Simulation summary

Within MS-PBEl, Ti3Ir2CoInGaAl (Pm) (remark: doubtful: it includes the strain energy of another functional's geometry) is found to have a ΔE$_{mix}$ vs. Amm2 Ti$_3$Ir$_2$CoGa$_2$Al and Amm2 Ti$_3$Ir$_2$CoIn$_2$Al of 1.344 meV atom⁻¹.